DFT results

Lu4O4H3F [Pm] was studied in hybrid DFT (HSE06), where its average distance between H and its 10 nearest neighbours equals 2.469 Å and its average distance between F and its 10 nearest neighbours equals 2.492 Å.